DFT results

With r2SCAN+U, we obtain for Li3Co5O8 (space group R-3m) a net magnetic moment μ of 0.00 μB/atom.

With r²SCAN, we obtain for Mg2VB6 (space group R-3m) a ρ_calc of 3.37 g/cm³, an E_hull (compound itself excluded from the hull) of 57 meV atom⁻¹, a cohesive energy of 5.36 eV per atom and a density of states at the Fermi energy of 0.15 per eV per atom.

Calculations on FeBe3 (space group P63/mmc) with GGA-PBE yield a rigidity modulus of 71 GPa and a Young's modulus of elasticity of 183 GPa.

With r²SCAN, we obtain for Lu₂Ru₃Si (space group R3̄m, No. 166) (remark: the magnetic order is undecided) a net magnetic moment μ of 0.29 μB/atom.